Compound & Space group & Method & Net moment [μB per atom] \\
\hline
double perovskite Ba2ScTaO6 & Fm-3m & HSE06 & 0.0 \\